Simulation summary

YZr₄O₉(001) slab [P1, triclinic], terminated by O over Zr and O, from the bulk band edges
functional: r2SCAN meta-GGA
conduction band minimum below the vacuum level: 2.25 eV

Zn₃P₂S₈ [P-4n2, tetragonal], Al_Zn defect, site 4h at 0 0.5 0.02, in the growth that favours it most
functional: r²SCAN with HSE06 band edges
formation energy at the VBM for charge state +1: -0.60 eV
formation energy at the VBM for charge state 0: 1.86 eV
formation energy at the VBM for charge state -1: 4.11 eV
formation energy at the VBM for charge state -2: 7.13 eV
formation energy at the VBM for charge state -3: 10.69 eV

BaSrGeS₄ [P2₁/m, monoclinic], v_Ge defect
functional: HSE06 hybrid DFT
remark: By its imaginary polar vibration the perfect crystal would distort at 0 K, and these numbers are for the undistorted form
(2+/0) transition level above the valence band: 1.36 eV
(2+/0) transition level below the conduction band: 2.18 eV
(0/2-) transition level above the valence band: 1.75 eV
(0/2-) transition level below the conduction band: 1.79 eV
(2-/4-) transition level above the valence band: 2.41 eV
(2-/4-) transition level below the conduction band: 1.13 eV

Y3Au3Bi4 [I-43d], Au vacancy
functional: HSE06 hybrid DFT
(0/-) acceptor level above the valence band: 0.00 eV
(0/-) acceptor level below the conduction band: 0.74 eV

SrZn2As2 [P-3m1], Zn on As's site, in the growth that favours it most
functional: r²SCAN with HSE06 band edges
formation energy at the VBM for charge state -3: 5.19 eV

TiCu0.75Ir0.25Si [Pnma], random alloy
functional: r2SCAN meta-GGA
ΔH_mix: 0.3 meV per atom
symmetric Margules parameter W: 0.004 eV per shared site
density: 6.87 g/cm³
deviation from Vegard's law, (V − V_Vegard)/V_Vegard: 0.2 %

Pb4Zr3TiO12 [I4mm], (100) surface, ending in Zr3TiO8 over Pb4O4, from the bulk band edges
functional: HSE06 hybrid DFT
ionisation energy: 6.00 eV

ordered GeSe₀.₇₅S₀.₂₅ [P-1, triclinic], N_S defect
functional: r²SCAN+rVV10 with HSE06 band edges
remark: further charges may be stable
(0/-) acceptor level above the valence band: 0.17 eV
(0/-) acceptor level below the conduction band: 1.28 eV

Ca2Fe(PO4)2·4H2O [P-1], (011) surface, ending in CaH over 2 O
functional: r²SCAN+U
mean in-plane tensile surface stress: -0.7 N/m

wurtzite aluminum nitride, nearest-neighbor Sc_Al–Hᵢ pair
functional: PBE0
(+/-) transition level above the valence band: 3.58 eV

Ba₂CaTe₃ [P-3m1, trigonal], F_Te defect, site 2d at 1/3 2/3 0.86, in the growth that favours it most
functional: r²SCAN+rVV10 with HSE06 band edges
formation energy for E_F in the middle of the band gap: 0.43 eV

BaY₀.₅La₁.₅PdO₅ [P4/mbm, tetragonal], statistically disordered mixed crystal
functional: r2SCAN meta-GGA
⟨d_NN(Y–O)⟩: 2.45 Å
⟨d_NN(La–O)⟩: 2.54 Å

Co₁₃Ga₃(111) slab [Amm2, orthorhombic], terminated by Co₆Ga₂ over Co₇Ga
functional: r2SCAN meta-GGA
vacuum work function: 4.81 eV

ordered Cd₀.₅Zn₀.₅Te(11-20) slab [P3m1, trigonal], terminated by CdZnTe₂ over CdZnTe₂, from the bulk band edges
functional: r²SCAN+rVV10
conduction band minimum below the vacuum level: 4.02 eV

ZnO (zinc oxide) [P6₃mc, hexagonal], migration of the vanadium interstitial, wurtzite, triply positive, unpaired electrons: 2
functional: HSE06 hybrid DFT
remark: In r2SCAN a form with the displaced host atom further from the guest, or the host further rearranged, lies up to 0.3 eV below the lowest compact form
migration barrier for 3D diffusion: 1.27 eV

m-zirconium dioxide, nearest-neighbor Ta_Zr–Oᵢ pair
functional: r2SCAN meta-GGA
metastable (0/-) acceptor level above the valence band: 1.16 eV